Computed values

r2SCAN run on BeSiO3 (space group Cc), (010) surface finished: surface energy γ = 1.26 J m⁻²
r2SCAN run on Cs2Te2S (001) surface (space group Pnma) finished: surface energy γ = 0.16 J m⁻²
r2SCAN+U run on Pb2TiO6 (110) surface (space group P42/mnm) finished: surface energy γ = 0.86 J m⁻²
r2SCAN run on Ag2ZnIn7 (001) surface (space group I4/mmm) finished: surface energy γ = 0.46 J m⁻²
r2SCAN run on Ni4BeSi (11-2) surface (space group C2/m), without spin polarization finished: surface energy γ = 2.16 J m⁻²
r2SCAN run on Na8Li(CN2)3(N3)3 (321) surface (space group Pm-3m) (remark: perhaps lowered by a distortion) finished: surface energy γ = 0.57 J m⁻²
r2SCAN run on Zr6ReOs2 (213) surface (space group I4/mcm) finished: surface energy γ = 1.97 J m⁻²
r2SCAN run on Si13As9 (101) surface (space group P2/m) finished: surface energy γ = 0.22 J m⁻²